Formula & Case & Functional & Remark & Result \\
\hline
hydroxylated m-HfO$_2$($\bar{1}$11) slab with 2.3 singly coordinated and 2.3 bridge-bonded OH groups per nm² of surface & S atom (bonded to 3 F, and to O of the surface) of intact adsorbed SF4, coverage 0.76 × 10¹⁴ cm⁻² & r²SCAN ΔSCF on r²SCAN+rVV10 geometries & not checked against measurements; partly dissociated, with a bond stretched by over 18%; at best metastable, as a reacted form is lower; less sure, as electrons probably drifted into a level that the hole pulls down & S 2p3/2 CLS relative to S coordinated to 4 F in an isolated SF$_4$ molecule -2.20 eV; S 2p3/2 BE shift due to final-state effects, referenced to S with 4 bonded F neighbors in SF$_4$ vapor -2.10 eV \\
ruthenium (0001) bearing a complete H adlayer in the fcc positions & S atom (bonded to 2 O, and to 2 Ru of the surface) of intact adsorbed SO2, coverage 0.99 × 10¹⁴ cm⁻² & r²SCAN ΔSCF on r²SCAN+rVV10 geometries & not checked against measurements; a bond of the surface opens & E$_B$(S 2p3/2) + Φ(adsorbate-free surface) − E$_B$(S 2p3/2 of S bonded to 2 O in gas-phase SO$_2$) -4.81 eV; sulfur 2p3/2 chemical shift (initial-state part, relative to sulfur bonded to 2 O in SO$_2$ vapour, after adding the work function of the surface without adsorbates) -0.43 eV; final-state (FS) term of the S 2p3/2 CLS (ref. S bound to 2 O in SO$_2$ gas, adsorbate-free surface WF added) -4.38 eV \\
pristine W(110) & S atom (bonded to 4 W of the surface) of reacted SOCl2 (split into S (on W), O (on W) and 2 × Cl (on W)), coverage 0.88 × 10¹⁴ cm⁻² & r²SCAN ΔSCF on r²SCAN+rVV10 geometries & not checked against measurements; other products may be lower & work-function-corrected S 2p3/2 binding-energy shift (φ of the adsorbate-free surface added) relative to S coordinated by O and 2 Cl in the free SOCl$_2$ molecule -7.55 eV; initial-state part of the S 2p3/2 shift (relative to S bonded to O and 2 Cl in gaseous SOCl2, after adding the adsorbate-free surface's work function) -3.86 eV; final-state (screening) part of the S 2p3/2 shift (relative to S bonded to O and 2 Cl in gaseous SOCl2, after adding the adsorbate-free surface's work function) -3.69 eV \\
Si(111) slab with every first-layer Si singly terminated by H & S atom (in ClOS; bonded to O and Cl) of reacted SOCl2 (split into ClOS (on Si) and Cl (on Si)), coverage 0.87 × 10¹⁴ cm⁻² & HSE06 ΔSCF on r²SCAN+rVV10 geometries & not checked against measurements; other products may be lower; less sure, as electrons probably drifted into a level that the hole pulls down & shift in sulfur 2p3/2 binding energy from that of sulfur bonded to O and 2 Cl in SOCl$_2$ vapour -5.02 eV \\
α-cristobalite SiO2(101) with 2.4 OSiMe3 and 2.4 OH per nm² & S atom (in Cl2OS; bonded to O and 2 Cl, and to C of the surface) of reacted SOCl2 (turned into CH3Cl2OS (with CH3 from the slab, on Si)), coverage 0.61 per nm² & r²SCAN ΔSCF on r²SCAN+rVV10 geometries & not checked against measurements; one of several forms of this termination; other products may be lower; less sure, as electrons probably drifted into a level that the hole pulls down & shift in sulfur 2p3/2 binding energy from that of sulfur bonded to O and 2 Cl in SOCl$_2$ vapour -2.69 eV; final-state (screening) contribution to the S 2p3/2 binding-energy shift relative to S bonded to O and 2 Cl in gaseous SOCl$_2$ -1.48 eV \\
bare TiN(100) & S atom (bonded to Ti of the surface) of adsorbed atomic S, coverage 0.86 per nm² & PBEsol ΔSCF on r²SCAN+rVV10 geometries & not checked against measurements; a bond of the surface opens & E$_B$(S 2p3/2) + Φ(adsorbate-free surface) − E$_B$(S 2p3/2 of S bonded to 2 H in gas-phase H$_2$S) -7.24 eV \\
pristine Ta(110) & S atom (in FS; bonded to F, and to 4 Ta of the surface) of reacted SF6 (split into FS (on Ta) and 5 × F (on Ta)), coverage 0.81 × 10¹⁴ cm⁻² & PBEsol ΔSCF on r²SCAN+rVV10 geometries & not checked against measurements; other products may be lower & E$_B$(S 2p3/2) + Φ(adsorbate-free surface) − E$_B$(S 2p3/2 of S bonded to 6 F in gas-phase SF$_6$) -11.42 eV \\